| formula | space group | case | method | BSE binding energy of the lowest singlet exciton [eV] |
|---|---|---|---|---|
| CaI2·H2O | Imm2, #44 | gap: HSE06 | the Bethe-Salpeter equation (on r2SCAN's bands) | 0.483 |